First-principles data

Calculations on YTiZr2 (P3m1) (-1% biaxial strain in the (0001) plane) with DFT-PBE yield a unit cell dimension a of 3.225 Å, a lattice constant c of 31.22 Å, a density of 5.655 g/cm3, an average nearest-neighbor distance of 3.072 Å, a minimum first-shell distance around Zr of 2.982 Å and a maximum first-shell bond length around zirconium of 3.446 Å.

With DFT-PBE, we obtain for ZrTiSi4 (F222) a unit cell dimension a of 4.967 Å, a b lattice parameter of 8.492 Å, a lattice constant c of 8.814 Å, a density of 4.492 g/cm3, an average nearest-neighbor distance of 2.610 Å and a minimum first-shell distance around Si of 2.591 Å.

Calculations on V₃Re₂C (P4₁32) with DFT-PBE yield a unit cell dimension a of 6.740 Å.

With DFT-PBEsol, we obtain for ZrVSe₄ (Pc) (-1.2% biaxial strain parallel to (001)) a unit cell dimension a of 6.161 Å, a b lattice parameter of 6.245 Å, a lattice constant c of 6.615 Å, a density of 6.057 g/cm3, an average nearest-neighbor distance of 2.510 Å and a minimum first-shell distance around Se of 2.391 Å.